At the r2SCAN+rVV10 level, a (110)-oriented surface of tetragonal ThBi2 in P4/nmm shows a surface formation energy of 0.92 J/m^2. At the r²SCAN level, a (210)-oriented surface of cubic YHF2 in Fm-3m (remark: perhaps lowered by a distortion) shows a surface formation energy of 1.00 J/m^2. According to r²SCAN, a (01-13)-oriented surface of trigonal Sc4Hf2Tc3Al3 in P-3m1 has a surface formation energy of 1.94 J/m^2. At the GGA-PBEsol level, a (100)-oriented surface of cubic LuZrCo4 in F-43m (spin-unpolarized) shows a surface formation energy of 2.39 J/m^2. According to r²SCAN, a (130)-oriented surface of orthorhombic MgThSe3 in Cmcm has a surface formation energy of 0.56 J/m^2. According to r²SCAN, a (211)-oriented surface of cubic Ca4Ta6O19 in I23 has a surface formation energy of 0.99 J/m^2. In the lab, GaAs (F-43m) shows a surface energy of 0.87 J/m² ((110) face, fracture energy, fracture experiments). According to r²SCAN, a (100)-oriented surface of B1 GaAs has a surface formation energy of 0.37 J/m^2. According to r²SCAN, a (02-21)-oriented surface of trigonal Pt2Ga2Al in P-3m1 has a surface formation energy of 1.25 J/m^2. At the r²SCAN level, a (11-23)-oriented surface of rhombohedral Ta2NiBe3 in R-3m shows a surface formation energy of 2.80 J/m^2. According to r2SCAN+rVV10, the (312) surface of (SF3)(BF4) in I222 has a surface formation energy of 0.07 J/m^2. At the r2SCAN+rVV10 level, a (331)-oriented surface of zincblende MnSe in F-43m shows a surface formation energy of 0.74 J/m^2. At the r²SCAN level, the (100) surface of CaNiC in P42/mmc shows a surface formation energy of 1.44 J/m^2. According to r2SCAN+rVV10, a (331)-oriented surface of cubic InAl3Sb4 in P-43m (remark: may be polar) has a surface formation energy of 0.83 J/m^2. At the r2SCAN+U level, the (112) surface of YNi2InO7 in Imma (no spin) (remark: may be polar) shows a surface formation energy of 1.70 J/m^2. According to r2SCAN+rVV10, a (110)-oriented surface of orthorhombic ZnIn2GeN4 in Pmn2_1 has a surface formation energy of 1.63 J/m^2. According to r²SCAN, a (110)-oriented surface of tetragonal Zn2AuAlTe4 in I-42m has a surface formation energy of 0.29 J/m^2. At the r2SCAN+rVV10 level, the (10-12) surface of LiSrP in P63/mmc shows a surface formation energy of 0.93 J/m^2. According to r²SCAN, a (116)-oriented surface of tetragonal HfZrAl6 in I4/mmm has a surface formation energy of 1.68 J/m^2. According to r²SCAN, the (100) surface of Ba3Ti2O7 in Fmm2 has a surface formation energy of 0.42 J/m^2. At the r²SCAN level, a (211)-oriented surface of cubic NbWTc2 in Fm-3m shows a surface formation energy of 3.02 J/m^2. At the r²SCAN level, a (101)-oriented surface of orthorhombic HoRuGe in Pnma shows a surface formation energy of 1.25 J/m^2. At the r²SCAN level, a (0001)-oriented surface of hexagonal LiCd2 in P6_222 shows a surface formation energy of 0.43 J/m^2. According to r²SCAN, a (111)-oriented surface of cubic ZrB12 in Fm-3m has a surface formation energy of 3.00 J/m^2. According to r2SCAN+rVV10, a (02-21)-oriented surface of rhombohedral TlHg3Cd3GeAs3S12 in R3 has a surface formation energy of 0.47 J/m^2.